Calculated properties

Within GGA-PBEsol, TlBiF4 (space group R-3m) is found to have a shear modulus (Hill average) of 20.20 GPa, a Young's modulus (Hill average) of 53.66 GPa, a Poisson's ratio (Hill average) of 0.328, a longitudinal speed of sound in a polycrystal of 3.257 km/s and a transverse speed of sound in a polycrystal of 1.647 km/s. Within GGA-PBEsol, Li2CaMgBr4Cl2 (space group P1) (-1% strain applied along the [010] axis) is found to have a static dielectric constant of 8.7. As measured, unstrained Li3Sb (β, Fm-3m) has a band gap of 1.25 eV. Li3Sb (space group Fm-3m) (+3% biaxial (001) strain at constant perpendicular cell length) was studied in evGW0@PBEsol, where its computed band gap equals 1.22 eV. MgHg4O5 (space group I4/m) was studied in GGA-PBEsol, where its formation energy equals -0.70 eV/atom.